Compound & Space group & Case & Method & Remark & Defect formation energy [eV] \\
\hline
trigonal ScGaAl2N4 & P3m1, No. 156 & neutral N vacancy (VN) (next to 3 Ga and 1 Sc), 32-site supercell, all Δμ = 0 relative to the elemental phases & PBE & doubtful: it includes the strain energy of another functional's geometry & 2.5 \\
monoclinic Fe2CoNiB4 & Pm, No. 6 & neutral Co vacancy (VCo), 32-site supercell, all Δμ = 0 relative to the elemental phases & PBE & - & 1.8 \\
triclinic Ge4Si & P-1, No. 2 & neutral Ge vacancy (VGe) (site 4 of 4), 30-atom host supercell, Ge-rich regime & WC & doubtful: it includes the strain energy of another functional's geometry & 2.5 \\
orthorhombic NbWV2O8 & Cmm2, No. 35 & neutral vanadium vacancy (Vac(V)) (site 1 of 2), 24-site supercell, all Δμ = 0 relative to the elemental phases & PBE & doubtful: it includes the strain energy of another functional's geometry & 2.9 \\
monoclinic HfTi3Si4 & Pm, No. 6 & neutral Ti vacancy (VTi) (site 3 of 3), 32-site supercell, all Δμ = 0 relative to the elemental phases & PBE & doubtful: it includes the strain energy of another functional's geometry & 3.2 \\
vacancy-ordered double perovskite cesium hexabromostannate & Fm-3m, No. 225 & neutral Cs vacancy (VCs), 36-site supercell, all Δμ = 0 relative to the elemental phases & PBEsol & - & 5.0 \\
orthorhombic Ga3PAsSb & Imm2, No. 44 & neutral P antisite on the Sb site (PSb), 30-site supercell, all Δμ = 0 relative to the elemental phases & r2SCAN+rVV10 & doubtful: it includes the strain energy of another functional's geometry & -0.7 \\
trigonal GaAlNAs & P3m1, No. 156 & neutral Ga vacancy (VGa) (4-fold site), 32-site supercell, all Δμ = 0 relative to the elemental phases & LAK & doubtful: it includes the strain energy of another functional's geometry & 0.9 \\
monoclinic Pt3PdSi4 & Pm, No. 6 & neutral Pt vacancy (VPt) (site 1 of 3), 32-site supercell, all Δμ = 0 relative to the elemental phases & PBE & doubtful: it includes the strain energy of another functional's geometry & 1.5 \\
trigonal TaNbN & P3m1, No. 156 & neutral Nb vacancy (VNb), 27-site supercell, all Δμ = 0 relative to the elemental phases & PET-OMat-S (machine-learned potential) & - & 2.2 \\
orthorhombic In2AlNAs2 & Imm2, No. 44 & neutral N vacancy (VN), 30-site supercell, all Δμ = 0 relative to the elemental phases & PBEsol & - & 0.4 \\
monoclinic Ge2BiSbTe5 & Cm, No. 8 & neutral Bi vacancy (VBi), 36-site supercell, all Δμ = 0 relative to the elemental phases & SevenNet-0 (machine-learned potential) & - & 0.5 \\
monoclinic Mo4S6TeSe & Cm, No. 8 & neutral Mo vacancy (VMo) (site 4 of 4), 24-site supercell, all Δμ = 0 relative to the elemental phases & PBE+D3(BJ) & - & 4.9 \\
orthorhombic Mo3ReS8 & Pmm2, No. 25 & neutral Mo vacancy (VMo) (site 3 of 3), 24-site supercell, all Δμ = 0 relative to the elemental phases & SevenNet-l3i5 (machine-learned potential) & doubtful: it includes the strain energy of another functional's geometry & 4.8 \\
LaTaO4 & Cmc21 & neutral O vacancy (site 2 of 4), 24-atom cell, from the pure elements & PBEsol & - & 6.5 \\
reidite (ZrSiO4) & I41/a & neutral Zr vacancy, 24-atom cell, from the pure elements & PBE & - & 16.3 \\
monoclinic SiGe2N4 & P21/m, No. 11 & neutral Si vacancy (VSi), 28-site supercell, all Δμ = 0 relative to the elemental phases & PBE+D3(BJ) & doubtful: it includes the strain energy of another functional's geometry & 11.5 \\
cubic LaB6 (lanthanum hexaboride) & Pm-3m, No. 221 & neutral B vacancy (VB), 28-atom host supercell, La-rich regime & PBEsol & - & 2.9 \\
rutile-type ruthenium dioxide & - & neutral O self-interstitial (O(i)), 24-atom host supercell, O-rich regime & MACE-MPA-0 (machine-learned potential) & - & 2.1 \\
trigonal BeCdZn2S4 & P3m1, No. 156 & neutral Cd vacancy (VCd), 32-site supercell, all Δμ = 0 relative to the elemental phases & vdW-DF-C09 & doubtful: it includes the strain energy of another functional's geometry & 2.7 \\
monoclinic CdZn4S4Te & Cm, No. 8 & neutral Te antisite on the S site (TeS) (site 4 of 4), 30-site supercell, all Δμ = 0 relative to the elemental phases & rev-vdW-DF2 & doubtful: it includes the strain energy of another functional's geometry & 0.9 \\
orthorhombic PtPdGeSi & Pmc21, No. 26 & neutral Pt self-interstitial (Pt(i)), 32-site supercell, all Δμ = 0 relative to the elemental phases & r²SCAN & - & 1.1 \\
monoclinic ScInN2 & Pm, No. 6 & neutral N self-interstitial (N(i)), 24-site supercell, all Δμ = 0 relative to the elemental phases & r²SCAN & - & 3.5 \\
tetragonal HfTiSi2O8 & I-4m2, No. 119 & neutral Hf antisite on the Si site (HfSi) (site 2 of 2), 36-site supercell, all Δμ = 0 relative to the elemental phases & SevenNet-0 (machine-learned potential) & - & 1.1 \\
rhombohedral ScGa3O6 & R3, No. 146 & neutral Ga antisite on the Sc site (GaSc), 40-site supercell, all Δμ = 0 relative to the elemental phases & PBEsol & doubtful: it includes the strain energy of another functional's geometry & 4.4 \\
tetragonal YPbPSe & P4/mmm, No. 123 & neutral P antisite on the Se site (PSe), 32-site supercell, all Δμ = 0 relative to the elemental phases & PBE & - & 1.2 \\
trigonal Ti3Ta3Al2C4 & P3m1, No. 156 & neutral Al vacancy (VAl) (next to 6 Al and 6 Ti), 48-site supercell, all Δμ = 0 relative to the elemental phases & MACE-MPA-0 (machine-learned potential) & - & 2.3 \\
Suzuki-type Li6MgCl8 & - & neutral Cl vacancy (VCl) (6-fold site), 30-site supercell, all Δμ = 0 relative to the elemental phases & r²SCAN & doubtful: it includes the strain energy of another functional's geometry & 5.0 \\
tetragonal TiHf2C2N & I4mm, No. 107 & neutral Hf vacancy (VHf) (next to 5 C and 1 N), 30-site supercell, all Δμ = 0 relative to the elemental phases & MACE-MPA-0 (machine-learned potential) & - & 6.7 \\
rhombohedral La2SbBi & R-3m, No. 166 & neutral La vacancy (VLa), 28-site supercell, all Δμ = 0 relative to the elemental phases & MACE-MPA-0 (machine-learned potential) & - & 4.7 \\
GeSi5N8 & Pm & neutral Si vacancy (site 3 of 5), 28-atom cell, from the pure elements & PBE & - & 11.1 \\
Ge3N4 & P31c & neutral N vacancy (site 4 of 4), 28-atom cell, N-rich & PET-OMat-S (machine-learned potential) & - & 2.4 \\